DFT results

[DFT (r2SCAN)] Mo (molybdenum) (space group Im-3m), ordered alloy with Sn on 1 of 16 Mo sites, neutral Mo15Sn cell of symmetry Pm-3m, in tension along [100], other stresses relaxed: length of the most stretched Mo–Mo bond at 12.5% tensile strain = 3.721 Å, length of the most stretched Mo–Mo bond at 15% tensile strain = 3.829 Å, length of the most stretched Mo–Mo bond at 17.5% tensile strain = 3.929 Å
[r2SCAN on HSE06 geometries] B4 zinc monoxide, Na–S complex (Na_Zn–S_O), charge 0, spin 1/2, about C3v symmetry, nucleus: Na with 4 O at 2.13 to 2.54 Å and 1 S at 2.60 Å, part of the defect, 2.6 Å from the atom with the most spin (remark: this charge is never the stable one): ²³Na NQCC = 6.11 MHz, local spin population from Voronoi analysis = 0.015 electrons